compound	symmetry	case	theory	result
HgTe6	C2	-	r2SCAN+rVV10	lattice thermal conductivity κa at room temperature from r2SCAN BTE calculations 0.55 W/(m·K); b-axis lattice thermal conductivity at room temperature from the Boltzmann transport equation with r2SCAN 0.57 W/(m·K); lattice thermal conductivity along [001] at room temperature obtained by solving the BTE with r2SCAN force constants 0.69 W/(m·K); phonon MFP at 50% of cumulative κL at room temperature from the Boltzmann transport equation with r2SCAN 23.0 nm; average LTC at room temperature excluding isotope scattering, from r2SCAN Boltzmann transport calculations 0.60 W/(m·K); four-phonon contribution to the total scattering rate of heat-carrying phonons at room temperature (BTE, r2SCAN) 18.8 %
CsSb(SO4)2	P-3	(10-10) surface	r2SCAN+rVV10	E_surf 0.15 J/m²
Zr2O	P-3m1	-	DFT (r2SCAN)	net magnetization 0.00 μ_B/atom
MgTa2O4	Pnnm	-	DFT (r2SCAN)	bulk modulus 187 GPa
stannous tungstate	P21/c	-	DFT (r2SCAN)	rigidity modulus 22 GPa; Young's modulus 57 GPa
(01-15) Ir2Cu3 surface	R-3m	-	DFT-PBEsol	work function φ 5.28 eV
FrH	Fm-3m	-	an optimally tuned hybrid with spin-orbit coupling	calculated bandgap energy 4.10 eV
BaGa(BO3)F2	P63/m	-	r2SCAN+rVV10	ρ 5.17 g/cm3; formation energy ΔEcp relative to the most competing phases -20 meV atom⁻¹; atomisation energy per atom 5.81 eV atom⁻¹